DFT (r2SCAN) gives RuRh3Al4 (Pmmm) an imaginary part of the interband dielectric function at 3 eV of 12 and an imaginary part of the interband dielectric function at 5 eV of 5.3. DFT (r2SCAN) predicts that SrPd8Ga4 (I4/mmm) has an imaginary part of the interband dielectric function at 0.5 eV of 102, an imaginary part of the interband dielectric function at 0.75 eV of 52, an imaginary part of the interband dielectric function at 1 eV of 34, an imaginary part of the interband dielectric function at 1.25 eV of 26, an imaginary part of the interband dielectric function at 1.5 eV of 20 and an imaginary part of the interband dielectric function at 2 eV of 15. DFT (r2SCAN) predicts that tetragonal CuZn₄Zr₅ (P4/mmm) has an imaginary part of the interband dielectric function at 0.5 eV of 54, an imaginary part of the interband dielectric function at 0.75 eV of 41, an imaginary part of the interband dielectric function at 1 eV of 30, an imaginary part of the interband dielectric function at 1.25 eV of 25, an imaginary part of the interband dielectric function at 1.5 eV of 23 and an imaginary part of the interband dielectric function at 2 eV of 25. DFT (r2SCAN) gives BaY4Au5 (P4/mmm) an imaginary part of the interband dielectric function at 3 eV of 7.8 and an imaginary part of the interband dielectric function at 5 eV of 6.3. r2SCAN+rVV10 gives SrCa2LaTe4 (P2/m) an imaginary part of the interband dielectric function at 3 eV of 2.2 and an imaginary part of the interband dielectric function at 5 eV of 6.9. DFT (r2SCAN) gives monoclinic GaLaNi (P2₁/c) an imaginary part of the interband dielectric function at 0.5 eV of 59, an imaginary part of the interband dielectric function at 0.75 eV of 41, an imaginary part of the interband dielectric function at 1 eV of 34, an imaginary part of the interband dielectric function at 1.25 eV of 27, an imaginary part of the interband dielectric function at 1.5 eV of 22 and an imaginary part of the interband dielectric function at 2 eV of 21. DFT (r2SCAN) gives hexagonal As₄LaRh₆ (P-6m2) an imaginary part of the interband dielectric function at 3 eV of 15 and an imaginary part of the interband dielectric function at 5 eV of 9.5. DFT (r2SCAN) gives Hf5Fe3 (P4/mmm) an imaginary part of the interband dielectric function at 3 eV of 18 and an imaginary part of the interband dielectric function at 5 eV of 9.9. DFT (r2SCAN) predicts that VB3 (R-3m) has an imaginary part of the interband dielectric function at 3 eV of 12 and an imaginary part of the interband dielectric function at 5 eV of 9.2. DFT (r2SCAN) predicts that rhombohedral N₆Sc₈Zr (R-3) has an imaginary part of the interband dielectric function at 3 eV of 3.8 and an imaginary part of the interband dielectric function at 5 eV of 7.0. DFT (r2SCAN) gives orthorhombic La₂Pd₂Rh (Amm2) an imaginary part of the interband dielectric function at 0.5 eV of 41, an imaginary part of the interband dielectric function at 0.75 eV of 25, an imaginary part of the interband dielectric function at 1 eV of 27, an imaginary part of the interband dielectric function at 1.25 eV of 22, an imaginary part of the interband dielectric function at 1.5 eV of 21 and an imaginary part of the interband dielectric function at 2 eV of 17. DFT (r2SCAN) predicts that cubic CaIr₄Y (F-43m) has an imaginary part of the interband dielectric function at 3 eV of 9.2 and an imaginary part of the interband dielectric function at 5 eV of 6.0. DFT (r2SCAN) gives monoclinic Ga₂La₂Mg₃ (C2/m) an imaginary part of the interband dielectric function at 3 eV of 10 and an imaginary part of the interband dielectric function at 5 eV of 5.9. DFT (r2SCAN) predicts that tetragonal CaCuSb₂ (P4/nmm) has an imaginary part of the interband dielectric function at 3 eV of 9.7 and an imaginary part of the interband dielectric function at 5 eV of 6.6. DFT (r2SCAN) predicts that orthorhombic BaIn₄Pd₂Y (Amm2) has an imaginary part of the interband dielectric function at 3 eV of 13 and an imaginary part of the interband dielectric function at 5 eV of 5.9. DFT (r2SCAN) predicts that monoclinic Al₃La₂Pd₂ (C2/m) has an imaginary part of the interband dielectric function at 3 eV of 8.9 and an imaginary part of the interband dielectric function at 5 eV of 7.2.